Within rev-vdW-DF2//r2SCAN+rVV10, tricarbonyl(1,3-cyclohexadiene)ruthenium adsorbed on a full inhibitor layer of acetic acid (bound by AcOH → C2H3O2* + ½ H2; 6.7 per nm²) on Cu (111), bare (1.48 nm² supercell) (remark: not checked against measurements) is found to have an E_ads of the molecule (negative = bound) of -0.33 eV. Bis(N,N'-diisopropylacetamidinato)manganese adsorbed on non-crystalline Si3N4 with 4.3 surface NH2 and 4.3 surface NH per square nanometer (2.33 nm² supercell) was studied in ωB97M-V//r2SCAN+rVV10 (remark: not checked against measurements; one patch of a glass that a learned potential made; the adsorbed molecule has a nearly broken bond; the slab has a lower form), where its E_ads of the molecule (negative = bound) equals -1.61 eV. Si(NCO)4 adsorbed on a full inhibitor layer of (dimethylamino)trimethylsilane (bound by SiMe3(NMe2) → SiC5H14N* + ½ H2; 2.0 per nm²) on bare Mo(110) (1.54 nm² cell) was studied in rev-vdW-DF2//r2SCAN+rVV10 (remark: not checked against measurements; it binds more strongly between the inhibitors), where its E_ads of the molecule (negative = bound) equals -0.50 eV. Within RPBE//r2SCAN+rVV10, H2O adsorbed on a full inhibitor layer of bis(dimethylamino)dimethylsilane (bound by SiMe2(NMe2)2 → SiC6H17N2* + ½ H2; 1.2 per nm²) on Pt (111), bare (1.67 nm² supercell) (remark: r2SCAN+rVV10 missed its lab check on layers' densities and losses) is found to have an E_ads of the molecule (negative = bound) of -0.13 eV. Within rev-vdW-DF2//r2SCAN+rVV10, tetrakis(dimethylamido)hafnium adsorbed on a full inhibitor layer of p-toluidine (bound by toluidine + OH* → C7H8N* + H2O; 4.2 per nm²) on a-HfO2 (6.7 OH/nm²) (1.19 nm² supercell) (remark: not checked against measurements; one patch of a glass that a learned potential made) is found to have an E_ads of the molecule (negative = bound) of -0.59 eV. Bis(N,N'-diisopropylacetamidinato)manganese adsorbed on a-SiO2 (4.1 OH/nm²) (1.45 nm² supercell) was studied in HSE06-D3(BJ)//r2SCAN+rVV10 (remark: not checked against measurements; one patch of a glass that a learned potential made; the slab has a lower form), where its E_ads of the molecule (negative = bound) equals -1.90 eV. Si2Cl6 adsorbed on a full inhibitor layer of butanethiol (bound by BuSH → C4H9S* + ½ H2; 5.6 per nm²) on clean (100)-oriented TiN surface (1.78 nm² supercell) was studied in optB88-vdW//r2SCAN+rVV10 (remark: not checked against measurements; the reference layer relaxed to a lower form), where its E_ads of the molecule (negative = bound) equals -0.54 eV. Within r2SCAN+rVV10, MoOCl4 adsorbed on a full inhibitor layer of butanethiol (bound by BuSH → C4H9S* + ½ H2; 6.1 per nm²), less one molecule per cell, on W (110), bare (1.48 nm² supercell) (remark: not checked against measurements; the reference layer relaxed to a lower form) is found to have an E_ads of the molecule (negative = bound) of -4.29 eV. Within r2SCAN+rVV10, methoxo(methyl)bis(methylcyclopentadienyl)hafnium adsorbed on H–Si(110) (every top-layer Si singly H-terminated) (1.25 nm² supercell) (remark: not checked against measurements) is found to have an E_ads of the molecule (negative = bound) of -0.57 eV. Within RPBE//r2SCAN+rVV10, (cyclopentadienyl)trimethoxohafnium adsorbed on bare cubic TaN(100), distorted (1.54 nm² cell) (remark: not checked against measurements; a structure isn't fully relaxed; its electronic state is in doubt; the ideal slab's distortion is peculiar to this cell) is found to have an E_ads of the molecule (negative = bound) of -1.28 eV. (2,4-dimethylpentadienyl)(ethylcyclopentadienyl)ruthenium adsorbed on a full inhibitor layer of ethanol (bound by EtOH → C2H5O* + ½ H2; 5.7 per nm²), less one molecule per cell, on Ru (0001), bare (1.57 nm² supercell) was studied in rev-vdW-DF2//r2SCAN+rVV10 (remark: not checked against measurements), where its E_ads of the molecule (negative = bound) equals -0.53 eV. Bis(ethylcyclopentadienyl)ruthenium adsorbed on a full inhibitor layer of aniline (bound by aniline + OH* → C6H6N* + H2O; 4.3 per nm²) on a-InGaZnO4 (6.9 OH/nm²) (1.16 nm² supercell) was studied in optB88-vdW//r2SCAN+rVV10 (remark: not checked against measurements; one patch of a glass that a learned potential made; the slab has a lower form), where its E_ads of the molecule (negative = bound) equals -1.02 eV. Within optB88-vdW//r2SCAN+rVV10, H2 adsorbed on OH-terminated amorphous TiO2 (4.1 groups/nm²) with Mo(C6H6)* from Mo(C6H6)2 adsorption (C6H6 given off as the byproduct) (1.46 nm² supercell) (remark: not checked against measurements; one patch of a glass that a learned potential made; the precursor's own reaction is doubtful) is found to have an E_ads of the molecule (negative = bound) of -0.55 eV. Tetrakis(dimethylamido)zirconium adsorbed on a full inhibitor layer of butanethiol (bound by BuSH + OH* → C4H9S* + H2O; 3.0 per nm²) on hydroxylated monoclinic ZrO2(-111), with 4.5 bridging OH per nm² (1.33 nm² cell) was studied in r2SCAN+rVV10 (remark: not checked against measurements), where its E_ads of the molecule (negative = bound) equals -1.08 eV. Within rev-vdW-DF2//r2SCAN+rVV10, (cyclopentadienyl)tris(dimethylamido)hafnium adsorbed on hydroxylated hexagonal La2O3(0001) slab with a surface OH concentration of 10.0 nm⁻² (1.20 nm² supercell) (remark: not checked against measurements; includes a rearrangement of the surface; the slab has a lower form; the surface has many forms, and lower ones may exist) is found to have an E_ads of the molecule (negative = bound) of -1.01 eV. H2 adsorbed on a full inhibitor layer of trimethoxy(phenyl)silane (bound by SiPh(OMe)3 + H* → SiC8H11O2* + CH4O; 1.8 per nm²) on amorphous Al2O3 with 7.2 OH per nm² (1.11 nm² cell) was studied in rev-vdW-DF2//r2SCAN+rVV10 (remark: r2SCAN+rVV10 missed its lab check on layers' densities and losses; one patch of a glass that a learned potential made; the slab has a lower form), where its E_ads of the molecule (negative = bound) equals -0.08 eV.